Calculated properties

| crystal | case | theory | remark | reaction threshold energy from thermochemistry at 0 K [eV] |
|---|---|---|---|---|
| gas-phase dissociative electron attachment e⁻ + Mo(NtBu)F → Mo(NtBu) + F⁻ | - | B2GP-PLYP-D3(BJ)//ωB97X-D3(BJ) | not checked against measurements; a ground state's spin is unsure; spin-contaminated | 2.88 |
| gas-phase reaction e + Bi(OH)2 → OH⁺ + Bi(OH) + 2e | - | r2SCAN-D4//ωB97X-D3(BJ) | not checked against measurements | 15.68 |
| reaction LaCl3(NH3)(g) + e⁻ → LaCl3⁻(g) + NH3⁺(g) + e⁻ | - | B2GP-PLYP-D3(BJ)//ωB97X-D3(BJ) | not checked against measurements | 9.87 |
| gas-phase dissociative ionization e⁻ + Ru(chd) → Ru + chd⁺ + 2 e⁻ | chd: 1,3-cyclohexadiene | ωB97M-V//ωB97X-D3(BJ) | not checked against measurements; unsure, as CCSD(T) disagrees; an atom's spin-orbit lowering may be too small | 10.19 |
| the gas-phase dissociative electron attachment e⁻ + HiPr-amd → iPr-amd⁻ + H | parent molecule: N,N'-diisopropylacetamidine | r2SCAN-D4//ωB97X-D3(BJ) | not checked against measurements | 2.06 |
| the gas-phase dissociative electron attachment e⁻ + SiFI3 → SiI3 + F⁻ | - | ωB97M-V//ωB97X-D3(BJ) | not checked against measurements | 2.85 |
| gas-phase Rh(CO)⁺ production via e⁻ + Rh(CO)(N2) → Rh(CO)⁺ + N2 + 2e⁻ | - | B2GP-PLYP-D3(BJ)//ωB97X-D3(BJ) | not checked against measurements | 8.88 |
| dissociative attachment of a free electron to AsOI (gas phase, products AsI⁻ and O) | - | CCSD(T)//ωB97X-D3(BJ) | not checked against measurements | 3.53 |